formula & theory & remark & closest Ni(ads)–Al(surf) contact [Å] & shortest adsorbate-surface Ni-Ni bond length [Å] & closest C(ads)–Ni(surf) contact [Å] & closest C(ads)–Al(surf) contact [Å] & closest N(ads)–Al(surf) contact [Å] & closest Cl(ads)–Ni(surf) contact [Å] \\
\hline
Ni(CH$_{3}$N(CH$_{2}$)CH$_{2}$CH$_{2}$N(CH$_{3}$)CH$_{3}$)Cl$_{2}$ adsorbed on a (110)-oriented NiAl substrate with a mixed Al/Ni terminating layer & rev-vdW-DF2 & some starts fell apart, so it may be short-lived & 2.27 & 2.50 & 2.06 & 2.36 & 2.12 & 2.40 \\